MACE-MPA-0 (machine-learned potential) predicts that Cd3S4Zn in I-42m, tetragonal (remark: without LO-TO splitting) has a highest zone-center phonon of 279 cm-1.